DFT (r2SCAN) predicts that Ruddlesden–Popper Sr4Ru3O10 (space group Cmce, No. 64) has an energy of formation of -2.18 eV/atom. PBEsol+DMFT at 600 K with a fixed double counting, paramagnetic predicts that Heusler Co2TiSn has a paramagnet's gap by DMFT of 0.0 eV, a mass enhancement by DMFT of 2.06, an electronic heat capacity coefficient γ by DMFT, per formula unit of 26.1 mJ/(mol K²), a largest instantaneous local moment along one axis by DMFT of 1.59 μB and a paramagnet's largest lasting local moment along one axis by DMFT of 0.56 μB.